ScInN2 [P2/m] by DFT (PBEsol) -> theoretical largest gap near EF 1.526 eV, theoretical energy of the lowest unoccupied state relative to the highest occupied state 1.526 eV